With DFT (PBEsol), we obtain for Ru2Si(0 0 1) (Pnma, orthorhombic) (film thickness 14.8 Å) an E_surf of 2.69 J/m^2. With MACE-MPA-0 (machine-learned potential), we obtain for Se substituting for I (2-fold site) in TlAg2I3 (Cmcm) (1 in 12) an energy of substitution of 0.82 eV. Calculations on TiO2(0 0 1) (Pnma, orthorhombic) (film thickness 18.0 Å) with DFT (PBEsol) yield an E_surf of 0.79 J/m^2. Measurements on TiO2 (rutile, P42/mnm) find a mean surface energy of 2.2 J/m² (surface enthalpy). Calculations on Ga2InSc3N6 (C2/m, monoclinic) with DFT (PBEsol) (remark: doubtful: it includes the strain energy of another functional's geometry) yield an energy of mixing ΔE_mix (reference states: ScInN2 and ScGaN2, both in space group P4/mmm) of 1.902 meV/atom. Calculations on a sheet of Ge2S3Se with DFT (PBEsol) (remark: doubtful) yield an ionization potential (IP) of 5.81 eV. Calculations on In2NAs(11-20) (R3m, rhombohedral) (film thickness 7.7 Å) with DFT-LDA (remark: doubtful: it includes the strain energy of another functional's geometry) yield an E_surf of 0.49 J/m^2. Calculations on Al2AsP(0 1 0) (Pmc21, orthorhombic) (film thickness 20.4 Å) with DFT (PBEsol) yield a CBM depth below vacuum of 4.07 eV. Calculations on SnGeSe2S2 (P2/m, monoclinic) with PBE+D3(BJ) yield a formation energy from the elements of -0.35 eV atom⁻¹.